PuH3 (P-3m1), Hf replacing Pu, 1/12 substitution by LDA => density of states within about 0.4 eV of the Fermi level 1.173 states/eV per atom, spin polarisation near the Fermi level 8.30 %, net spin moment of the cell 4.532 μB, largest spin moment on one atom 3.986 μB
Hf2IrSi2 (P4/mbm) by PBEsol => density of states within about 0.2 eV of the Fermi level 0.404 states/eV per atom, shear modulus (Hill average) 117.3 GPa, Young's modulus (Hill average) 294.1 GPa, elastic constant C11 363.8 GPa, elastic constant C12 143.1 GPa, elastic constant C13 128.6 GPa
NiCuAl3 (R3m), (11-20) facet, d_slab = 8.3 Å by PBEsol => surface energy 1.48 J/m2
Fr2TaOCl5 (I4mm), Te substituting for Cl (site 2 of 2), 1 in 20 by HISS => calculated widest gap near the Fermi level 2.111 eV, calculated gap between filled and empty levels 2.111 eV, net spin moment of the cell 1 μB, largest spin moment on one atom 0.543 μB
Ba2SrUO6 (R-3), neutral vacant Ba site, 30-site supercell, all Δμ = 0 relative to the elemental phases by r2SCAN (remark: doubtful: it includes the strain energy of another functional's geometry) => formation energy 8.98 eV
Mg4Zr5 (I4/mmm), neutral Zr vacancy (next to 6 Mg and 6 Zr), 27-atom cell, Zr-rich by r²SCAN+rVV10+SOC (remark: doubtful: it includes the strain energy of another functional's geometry) => formation energy 1.81 eV
Be2HgZn3Te6 (Cm), Bi substituting for Te (site 6 of 6), 1 in 18 by r²SCAN+SOC (remark: doubtful: it includes the strain energy of another functional's geometry) => substitution energy 1.93 eV
Hf2Ga5 (P4/mbm), (100) facet, d_slab = 4.7 Å by LDA => work function 4.12 eV